Computed values

| Compound | Symmetry | Functional | Result |
|---|---|---|---|
| AuCu5Zn2 | Pbam | DFT-r2SCAN | average QTAIM charge of Cu 0.01 e; average QTAIM charge of Au -0.71 e; average QTAIM charge of Zn 0.33 e |
| I6Li2U | P-31c | r2SCAN+rVV10 | U 6d orbital occupancy per atom 2.4; U 5f orbital occupancy per atom 2.9; centre of gravity of the occupied U 5f states with respect to the top of the valence band -0.59 eV; I 5p orbital occupancy per atom 5.3; centre of gravity of the occupied I 5p states with respect to the top of the valence band -1.95 eV |